{"formula": "low-density non-crystalline InGaZnO₄ (mass density 4.75 g/cm³)", "case": "O atom (bonded to 2 Ga and 1 Zn; 3.48 Å from the defect) at interstitial H (charge +1; as a hydroxyl; nearest metals Ga at 2.4 Å, Zn at 2.5 Å, Zn at 2.7 Å, Zn at 2.7 Å and Zn at 3.2 Å)", "xc": "HSE06 on r²SCAN geometries", "remark": "such values missed their lab check; a learned potential made the glass", "NQCC C_Q for ¹⁷O [MHz]": 5.04}